DFT results

formula	symmetry	functional	average net Bader charge per Sr atom [e]	average net Bader charge per Ni atom [e]	average net Bader charge per Ag atom [e]
Sr₂Ni₂Ag	Immm, #71	r²SCAN	1.24	-0.81	-0.86